Simulation summary

When TaW6 (C2/m, no. 12) is calculated with MACE-MPA-0 (machine-learned potential), the lowest zone-center optical phonon frequency (negative if imaginary) is 96.56 1/cm.